formula  space group  case  method  remark  result
α-quartz SiO2(0001) surface at a geminal hydroxyl coverage of 9.7 nm⁻²  -  surface Si atom (bonded to 3 O, and to N of the adsorbate; 1.0 Å below the adsorbate-free surface's top heavy atom) beside reacted NH (turned into H2NO (with OH from the slab, on Si)), surface coverage 0.70 nm⁻²  HSE06 ΔSCF on r²SCAN+rVV10 geometries  its lab check passed, but had no case like this; other products may be lower  E_B(Si 2p3/2) (adsorbate-free surface E_vac = 0, calibrated to one experimental line) 108.41 eV; Si 2p3/2 core-level shift with respect to the substrate line -0.33 eV
dissociative electron capture by gaseous Si(O)H to give SiO⁻ and atomic hydrogen  -  -  r²SCAN-D4//ωB97X-D3(BJ)  not checked against measurements  thermochemical threshold E_th(0 K) 0.89 eV
perovskite SrHfO3 with 1 Mg for Sr in 8 formula units  -  stress-free, space group Pm  r²SCAN+rVV10  not checked against measurements  Δr_max(O) from the ideal site 0.75 Å
monoclinic HfO2  P21/c  P on Hf's site, net spin 1 μB at charge 0 and 0 μB at charge -1  DFT-HSE06  one charge is never the lowest (negative U)  transition level ε(0/-) measured from the VBM 2.66 eV; transition level ε(0/-) measured down from the CBM 3.06 eV
near-interface O vacancy in SiO2/4H-SiC(1-100)  -  interface 2, depth 2.6 Å into a-SiO2, 2 silicon neighbors  TASK  one site in one model; shallow levels aren't counted  stable charge state q for all Fermi levels in the 4H-SiC gap 0.00 e
Si-doped β-Ga2O3 (C2/m, 8.33% of Ga sites substituted, 3.2×10²¹ cm⁻³)  -  ordered neutral dopants, site CN = 4 (O neighbors), undoped-host lattice (r2SCAN), w/o SOC  DFT-r2SCAN  the same calculation in HSE06 missed its lab check  computed doping-induced change in the separation of the host-like conduction and valence band edges -0.035 eV
diamond(100)(2×1) + 4.0 H/nm², adsorbed on the bare symmetric-dimer surface  -  reaction 1/2 H2(g) → H(surface), 1.01 nm² supercell  RPBE//r²SCAN+rVV10  r2SCAN+rVV10 missed its lab check on metals; r2SCAN+rVV10's magnetism here may be an artefact  average reaction energy from zero to this coverage -1.87 eV; incremental reaction energy, averaged from 2.0 per nm² up to this coverage -1.87 eV
OH/H-terminated Ge(100)-(2×1) (one of each per dimer, all OH on the same side of the dimer row)  -  band of the umbrella of CH3 bonded to N (6 modes per cell) at the reacting site after the step O-H* + Hf(NMe2)4 → O-Hf(NMe2)3* + HNMe2, 1.3 nm² surface cell  rev-vdW-DF2  not checked against measurements; the product may have lower forms  out-of-plane IR intensity per cell 2.1 km/mol
one added water molecule (whole or as two hydroxyls) in amorphous In-Zn oxide (In:Zn = 1:2)  -  at a site beside a void where it rests at charge 0 as two hydroxyls, with O bonded to Zn at 1.99 Å, In at 2.18 Å, In at 2.36 Å, and O bonded to In at 2.20 Å, In at 2.21 Å, Zn at 2.46 Å  DFT-r2SCAN  a learned potential made the glass; not checked against measurements, and a related check on crystals missed; one site in one model  total energy of the two-hydroxyl configuration minus that of the molecular configuration -0.93 eV
a-Si3N4 with 4.3 NH2/nm² and 4.3 NH/nm²  -  tetrakis(dimethylamido)hafnium adsorbed on a full inhibitor layer of acetylacetone (enol) (bound by Hacac + NH2* → C5H7O2* + NH3; 3.4 per nm²), 1.16 nm² slab cell, gas phase at 10 Pa  transition-state theory on rev-vdW-DF2//r²SCAN+rVV10  not checked against measurements; one patch of a glass that a learned potential made; the slab has a lower form; with estimated vibrations  base-10 logarithm of the equilibrium fractional coverage of the intact adsorbate at 250 °C, without reactions -11.9
free pair of neutral germanium and ruthenium atoms  -  lowest electronic state found, head-on collision, vs. center-of-mass energy  scalar-relativistic CCSD(T)  not checked against measurements  r_min(E = 1 eV) 1.720 Å; r_min(E = 3 eV) 1.662 Å; r_min(E = 10 eV) 1.526 Å; r_min(E = 30 eV) 1.336 Å; r_min(E = 100 eV) 1.092 Å
amorphous In-Ga-O with In:Ga = 3:1  -  In atom (bonded to 5 O and 1 H; to 5 O without the defect; 2.04 Å from the defect) at an O vacancy holding one H (charge +1; as H on metal; the missing O was bonded to 3 In; nearest metals In at 2.0 Å, In at 2.1 Å, In at 2.2 Å, In at 3.7 Å and In at 3.7 Å)  DFT-r2SCAN  not checked against measurements; a learned potential made the glass; without the cell's charged background, about 0.2 eV higher per unit of positive charge; with the core hole its sign may differ  initial-state indium 1s core-electron binding energy minus its mean value in the film without defects 0.27 eV; In 1s BE shift (initial state only, same atom, defective minus pristine) 0.59 eV
gaseous SiCl3(NCO)⁺  -  doublet, cation of: trichloro(isocyanato)silane  ωB97X-D3(BJ)  -  center-to-ligand d_min(Si–Cl) 1.972 Å; largest Si–Cl separation between centre and ligand 2.033 Å; d(Si–N) 1.776 Å; narrowest Cl–Si–Cl angle 114 degrees; widest angle at silicon between two Si–Cl bonds 116 degrees; smallest chlorine–silicon–nitrogen angle 87 degrees
aqueous equilibrium [Co(H2O)6]²⁺ + C10H12N2O8⁴⁻ ⇌ [Co(C10H12N2O8)(H2O)]²⁻ + 5 H2O  -  ligand, in any protonation state: ethylenediaminetetraacetate  ωB97M-V/SMD//B3LYP-D4 with 12 explicit outer waters  this method missed its lab check; the method's mean absolute error on like measurements is 1.8 log units  log stability constant (log₁₀ K) at 25 °C 33.8; standard molar Gibbs energy of reaction at 25 °C -193.1 kJ mol⁻¹
isolated neutral La–La atom pair  -  most stable electronic state found, E = 0 for the dissociated atoms  scalar-relativistic LDA  not checked against measurements  pair potential V(r) at r = 1.4 Å 72.45 eV; pair potential V(r) at r = 1.5 Å 48.35 eV; pair potential V(r) at r = 1.6 Å 31.33 eV; pair potential V(r) at r = 1.8 Å 11.80 eV; pair potential V(r) at r = 2 Å 2.470 eV; pair potential V(r) at r = 2.2 Å -1.864 eV
gaseous GeH2(OMe)2  -  name: dimethoxygermane  binary-encounter-Bethe (BEB) theory on Hartree-Fock orbitals with an ωB97M-V threshold  not checked against measurements  electron-impact TICS at 12 eV 0.322 Å²; electron-impact TICS at 15 eV 1.29 Å²; electron-impact TICS at 20 eV 3.70 Å²; electron-impact TICS at 30 eV 7.77 Å²; electron-impact TICS at 50 eV 11.4 Å²; electron-impact TICS at 70 eV 12.3 Å²